Within r²SCAN+rVV10, trigonal AsHgO6V (space group P3, #143) (NSP calculation) is found to have a crystal density of 6.83 g/cm3 and a cohesive energy of 4.46 eV/atom.
Within r2SCAN, La4O4Se3 (space group Amm2) is found to have a crystal density of 6.11 g/cm3, an energy relative to competing phases of -37 meV per atom and a cohesive energy of 6.28 eV/atom. When it is measured, the density is 6.1 g/cm³ (single crystal, X-ray diffraction).
trigonal Cl9Cs3GeMn2 (space group P-3m1, #164) was studied in r²SCAN+rVV10, where its crystal density equals 3.69 g/cm3, its energy relative to competing phases equals 15 meV per atom and its cohesive energy equals 3.55 eV/atom.
Within r²SCAN+rVV10, trigonal AlBaFGe (space group P3m1, #156) is found to have a crystal density of 4.70 g/cm3, an energy relative to competing phases of 121 meV per atom and a cohesive energy of 4.54 eV/atom.
Within optB86b-vdW, trigonal BiBrSn (space group P3m1, #156) is found to have a crystal density of 5.82 g/cm3.
Within r2SCAN, ScPtP (space group P-6m2) is found to have a crystal density of 8.84 g/cm3, an energy relative to competing phases of 18 meV per atom, a cohesive energy of 5.70 eV/atom and a density of states at the Fermi level of 0.37 per eV per atom.
Within r²SCAN+rVV10, monoclinic Cs2O7Ti3 (space group P2_1/c, #14) is found to have a crystal density of 3.59 g/cm3 and a cohesive energy of 6.01 eV/atom.
Within r2SCAN, beta-N2SZr2 is found to have a crystal density of 5.52 g/cm3, an energy relative to competing phases of -181 meV per atom and a cohesive energy of 6.77 eV/atom.
Within r²SCAN+rVV10, orthorhombic Br2CsI (space group Pnma, #62) is found to have a crystal density of 4.41 g/cm3, an energy relative to competing phases of -51 meV per atom and a cohesive energy of 2.44 eV/atom. In the lab, it shows a density of 4.25 g/cm³ (298 K).
orthorhombic B3HfNb (space group Cmcm, #63) was studied in r²SCAN+rVV10, where its crystal density equals 9.67 g/cm3, its energy relative to competing phases equals 13 meV per atom, its cohesive energy equals 7.46 eV/atom and its density of states at the Fermi level equals 0.14 per eV per atom.
Within r2SCAN, rhombohedral In4Sn (space group R-3m, #166) is found to have a crystal density of 7.16 g/cm3, an energy relative to competing phases of 22 meV per atom, a cohesive energy of 2.55 eV/atom and a density of states at the Fermi level of 0.41 per eV per atom.
Within r2SCAN, orthorhombic Ba2IrN2Pt (space group Pmmm, #47) is found to have a crystal density of 9.17 g/cm3, an energy relative to competing phases of -8 meV per atom, a cohesive energy of 5.13 eV/atom and a density of states at the Fermi level of 0.29 per eV per atom.
Within r2SCAN, hexagonal Au2CdIn2 (space group P6_3/mmc, #194) is found to have a crystal density of 10.57 g/cm3, an energy relative to competing phases of 27 meV per atom, a cohesive energy of 2.79 eV/atom and a density of states at the Fermi level of 0.37 per eV per atom.
Within r2SCAN, monoclinic Be4MgS5 (space group P2_1, #4) is found to have a crystal density of 2.31 g/cm3, an energy relative to competing phases of 44 meV per atom and a cohesive energy of 4.44 eV/atom.
Within r2SCAN, tetragonal AgLaSb2 (space group P4/nmm, #129) is found to have a crystal density of 7.56 g/cm3 and a density of states at the Fermi level of 0.20 per eV per atom.
Within r²SCAN+rVV10, monoclinic GeK2Te3 (space group C2/m, #12) is found to have a crystal density of 3.85 g/cm3, an energy relative to competing phases of 40 meV per atom and a cohesive energy of 2.95 eV/atom.